We ran LDA on CoSe<sub>2</sub> (001) (No. 227) (11.9 Å film) and found that its near-Fermi-level density of states (DOS, window half-width ≈ 0.2 eV) is 0.704 states/eV per atom.